Computed values

## HfO2 [Pca21], N on the O site paired with Mg on the Hf site, charge +2, spin 1/2, on the O site with 3 Hf at a mean 2.10 Å, about C1 symmetry, nucleus: Hf with 7 O at 2.08 to 2.28 Å, 3.02 Å from the atom with the most spin
PBEsol on HSE06 geometries results
remark: the electron may be partly the host's own
spin density integrated over the atom's Voronoi cell: 0.013 electrons

## 4H-SiC [P63mc], Ga on Si's site next to Ga on Si's site, 4H polytype, charge -1, spin 1/2, on the hexagonal site of Si and the hexagonal site of Si, about Cs symmetry, nucleus: Si with 4 C at 1.85 to 1.90 Å, 3.56 Å from the atom with the most spin, mean of 2 alike
DD-PBE0 on HSE06 geometries results
spin density integrated over the atom's Voronoi cell: -0.001 electrons